[r2SCAN meta-GGA] SrPt4P6 in C2/c, (0 1 0)-oriented surface: E_vac − E_VBM = 4.4 eV
[r2SCAN meta-GGA] Gd2Si2O7 in Pnma, (100) surface: E_vac − E_VBM = 7.4 eV
[r2SCAN meta-GGA] ZnGeTeO6 in P312, (0001) surface: E_vac − E_VBM = 7.9 eV
[r2SCAN meta-GGA] BaMg2Sb2 in P-3m1, (10-11) surface: E_vac − E_VBM = 3.9 eV
[r2SCAN+rVV10] Te3SeO8 in P-1, (001) surface: E_vac − E_VBM = 6.4 eV
[r2SCAN+rVV10] palladium thiophosphate (Pd3P2S8) in P-3m1, (0001)-oriented surface: E_vac − E_VBM = 6.7 eV
[r2SCAN meta-GGA] BaDy2O4 in Pnma, (0 0 1)-oriented surface (remark: 4f levels left out): E_vac − E_VBM = 4.9 eV
[r2SCAN meta-GGA] LiLuCl4 in P2/c, (1 0 0)-oriented surface: E_vac − E_VBM = 8.4 eV
[r2SCAN meta-GGA] monoclinic zirconia, (1 1 -1)-oriented surface: E_vac − E_VBM = 6.8 eV
[r2SCAN meta-GGA] double perovskite Ba2ZnMoO6, (1 1 0)-oriented surface: E_vac − E_VBM = 5.6 eV
[r2SCAN meta-GGA] K4Hf5O12 in P-3m1, (10-11)-oriented surface: E_vac − E_VBM = 4.9 eV
[r2SCAN+rVV10] BeIn2GeN4 in Pmn21, (110) surface: E_vac − E_VBM = 5.5 eV